Computed values

Calculations on the band of the torsion of OH bonded to Ta (mixed with the Ta-O stretch of OH bonded to Ta; the higher in wavenumber of 2 such; one mode per cell) at the reacting site before the step Ta-O-H* + HfCl4 → Ta-O-HfCl3* + HCl (earlier: TaCl5 binds at O-H and loses Cl as HCl, then H2O replaces the grafted group's Cl with OH, releasing HCl (four times)) on hydroxylated α-cristobalite SiO2(101) (single silanols, 4.9 OH/nm²) (cell covering 1.6 square nanometres) with r²SCAN+rVV10 (remark: not checked against measurements; less sure, as it couples to atoms that were held) yield an IR band intensity per simulation cell (electric field along the surface normal) of 21 km/mol.